Simulation summary

r2SCAN+rVV10 run on C14H20N6O8S2Zn (space group P-1) finished: conduction-band density-of-states effective mass = 7.7 m_0, electron effective density of states (Nc) at 300 K = 5.4e+20 cm^-3, energy separation to the next conduction band = 0.00 eV, valence-band hole effective mass = 6.5 m_0, mh* (DOS) = 6.3 m_0, effective density of states in the valence band at 300 K = 4e+20 cm^-3
r²SCAN run on praseodymium zirconium sulfide Pr2ZrS5 (space group Pnma) finished: conduction-band density-of-states effective mass = 0.65 m_0, electron effective density of states (Nc) at 300 K = 1.3e+19 cm^-3, energy separation to the next conduction band = 0.44 eV, valence-band hole effective mass = 0.66 m_0, mh* (DOS) = 0.64 m_0, effective density of states in the valence band at 300 K = 1.3e+19 cm^-3
r²SCAN run on Cs3VO(CO3)(O2)2 (space group Cm) finished: conduction-band density-of-states effective mass = 6.5 m_0, electron effective density of states (Nc) at 300 K = 4.1e+20 cm^-3, energy separation to the next conduction band = 0.24 eV, valence-band hole effective mass = 28 m_0, mh* (DOS) = 20 m_0, effective density of states in the valence band at 300 K = 2.3e+21 cm^-3
r2SCAN+rVV10 run on C17H17N3 (space group P-1) finished: conduction-band density-of-states effective mass = 2.1 m_0, electron effective density of states (Nc) at 300 K = 7.9e+19 cm^-3, energy separation to the next conduction band = 0.05 eV, valence-band hole effective mass = 48 m_0, mh* (DOS) = 14 m_0, effective density of states in the valence band at 300 K = 1.3e+21 cm^-3
r2SCAN+U run on Ce(CO3)F (space group P-62c) finished: conduction-band density-of-states effective mass = 32 m_0, electron effective density of states (Nc) at 300 K = 4.6e+21 cm^-3, CB1–CB2 separation within the CBM spin channel = 0.00 eV, opposite-spin CB edge relative to the overall CB minimum = 0.83 eV, mh* (DOS) = 21 m_0, effective density of states in the valence band at 300 K = 2.4e+21 cm^-3
r²SCAN run on LiSbS2 (space group R-3) finished: conduction-band density-of-states effective mass = 1.4 m_0, electron effective density of states (Nc) at 300 K = 4.3e+19 cm^-3, energy separation to the next conduction band = 0.46 eV, valence-band hole effective mass = 1.0 m_0, mh* (DOS) = 1.5 m_0, effective density of states in the valence band at 300 K = 4.4e+19 cm^-3
r2SCAN+U run on NiSeO3 (space group Pnma) finished: conduction-band density-of-states effective mass = 6.0 m_0, electron effective density of states (Nc) at 300 K = 3.7e+20 cm^-3, CB1–CB2 separation within the CBM spin channel = 0.00 eV, valence-band hole effective mass = 3.3 m_0, mh* (DOS) = 5.1 m_0, effective density of states in the valence band at 300 K = 2.9e+20 cm^-3
r2SCAN+rVV10 run on cesium terbium silver telluride CsTb2Ag3Te5 (space group Cmcm) finished: conduction-band density-of-states effective mass = 0.75 m_0, electron effective density of states (Nc) at 300 K = 1.6e+19 cm^-3, energy separation to the next conduction band = 0.00 eV, valence-band hole effective mass = 0.38 m_0, mh* (DOS) = 0.49 m_0, effective density of states in the valence band at 300 K = 8.5e+18 cm^-3